Simulation summary

AlCaIr2Nb (space group I-4m2, No. 119) by PET-OMat-S (machine-learned potential) => energy of formation -0.63 eV/atom
BaMg2Sb2 (space group C2/c, No. 15) by HSE (remark: doubtful: it includes the strain energy of another functional's geometry) => energy of formation -0.83 eV/atom